Computed values

| Compound | Symmetry | System | Functional | Result |
|---|---|---|---|---|
| GeIr4Te7 | R3 | (10-11) surface, slab: large | learned potential, on a structure that it relaxed and DFT didn't | E_ads(H) from an ML potential on its own relaxed geometry without DFT relaxation -0.89 eV; E_ads(O) from an ML potential on its own relaxed geometry without DFT relaxation 1.41 eV; hydrogen adsorption energy minus oxygen adsorption energy from a machine-learning force field (MLFF), on an MLFF-optimised structure not optimised by DFT -2.30 eV |
| CuNiCo3Fe2Te | R-3m, no. 166 | (0001) surface plane, slab: large | learned potential, on a structure that it relaxed and DFT didn't | E_ads(H) from an ML potential on its own relaxed geometry without DFT relaxation 0.65 eV; MLIP adsorption energy of CO at the MLIP-relaxed geometry, without DFT relaxation -0.11 eV; MLIP-predicted ΔE_H* − ΔE_CO* on a structure relaxed with the MLIP only 0.76 eV |
| Fe2C | Pnnm | (011) surface, slab: large | learned potential, on a structure that it relaxed and DFT didn't | E_ads(H) from an ML potential on its own relaxed geometry without DFT relaxation -0.06 eV |
| ScAu2Al intermetallic | P63/mmc, no. 194 | (10-12) surface plane, slab: large | learned potential, on a structure that it relaxed and DFT didn't | E_ads(H) from an ML potential on its own relaxed geometry without DFT relaxation -0.42 eV; E_ads(S) from an ML potential on its own relaxed geometry without DFT relaxation -2.94 eV; hydrogen adsorption energy minus sulfur adsorption energy from a machine-learning force field (MLFF), on an MLFF-optimised structure not optimised by DFT 2.51 eV |
| Ru3Pt intermetallic | R-3m, no. 166 | (11-20) surface plane | learned potential, on a structure that it relaxed and DFT didn't | E_ads(H) from an ML potential on its own relaxed geometry without DFT relaxation -0.61 eV |
| MnCoSb2 (manganese cobalt antimonide) | P-3m1, no. 164 | (10-12) surface plane, slab: large | learned potential, on a structure that it relaxed and DFT didn't | E_ads(H) from an ML potential on its own relaxed geometry without DFT relaxation 0.01 eV; E_ads(S) from an ML potential on its own relaxed geometry without DFT relaxation -1.06 eV; hydrogen adsorption energy minus sulfur adsorption energy from a machine-learning force field (MLFF), on an MLFF-optimised structure not optimised by DFT 1.08 eV |
| Nb4C2N | I4/mmm, no. 139 | (100) surface plane | learned potential, on a structure that it relaxed and DFT didn't | E_ads(H) from an ML potential on its own relaxed geometry without DFT relaxation -0.71 eV; E_ads(N) from an ML potential on its own relaxed geometry without DFT relaxation -2.82 eV; hydrogen adsorption energy minus nitrogen adsorption energy from a machine-learning force field (MLFF), on an MLFF-optimised structure not optimised by DFT 2.11 eV |
| Zr3Sn2N2 (zirconium tin nitride) | R-3m, no. 166 | (0001) surface plane, slab: large | learned potential, on a structure that it relaxed and DFT didn't | E_ads(H) from an ML potential on its own relaxed geometry without DFT relaxation 0.08 eV |